Calculated properties

According to HSE06 hybrid DFT, a neutral tellurium vacancy (next to 2 Cd and 2 Zn) in Cd3ZnS3Te in P1, #1 (32-atom supercell, elemental reference states) (remark: doubtful: it includes the strain energy of another functional's geometry) has a formation energy of 2.67 eV.
According to optPBE-vdW, Mg2Pd3Sn2 in R3m, #160 has a density of electronic states g(E) within roughly 0.2 eV on either side of the Fermi level of 0.384 states/eV per atom.
According to HSE06 hybrid DFT, a neutral Pt vacancy (next to 3 Al, 4 Pt, 3 Sc and 1 Y) in YScPt4Al2 in P-6m2 (32-atom cell) has a density of electronic states g(E) within roughly 0.4 eV on either side of the Fermi level of 0.436 states/eV per atom.
According to GGA-PBEsol, a (001) film of La3RhSe2 (about 9 Å thick (on the ordered crystal's own axes), with S for the outermost Se) has a density of electronic states g(E) within roughly 0.2 eV on either side of the Fermi level of 0.718 states/eV per atom.
At the GGA-PBEsol level, a slab cut parallel to the (11-20) plane of Y2CuAs2 (~8 Å thick, indexed on the ordered crystal's axes) shows a work function of 3.68 eV.
At the rev-vdW-DF2 level, the (110) surface of HfTiMoCo in F-43m (8.8 Å film) shows a density of electronic states g(E) within roughly 0.2 eV on either side of the Fermi level of 1.186 states/eV per atom.
At the r2SCAN meta-GGA level, the (1 1 0) Ag2Cu surface in Fmmm, #69 (7.6 Å thick) shows a work function of 4.14 eV.
At the SOGGA level, a chlorine substitutional on oxygen (next to 2 Ti) in Ba3Ti2PbO9 in P-3m1, #164 (1 out of 18) shows a calculated widest band gap in the vicinity of the Fermi level of 1.226 eV and a calculated gap between the highest occupied and lowest unoccupied levels of 0.000 eV.
According to r2SCAN meta-GGA, SrLaAg2Ge2 in P-3m1, #164 has a mean atomic volume of 25.0 Å³ per atom.
According to HSE06 hybrid DFT, the (100) surface of Y5Bi4Se in I4/m (4.8 Å film) (remark: doubtful: it includes the strain energy of another functional's geometry) has a surface energy of 0.78 J m-2.
According to MACE-MPA-0 (machine-learned potential), a neutral tungsten vacancy (site 2 of 3) in Ti2W3C2N3 in P3m1, #156 (40-atom supercell, elemental reference states) has a formation energy of 2.49 eV.
At the optB88-vdW level, ordered Al2Se1.5S1.5 in Cm, #8 shows a mean atomic volume of 21.7 Å³ per atom.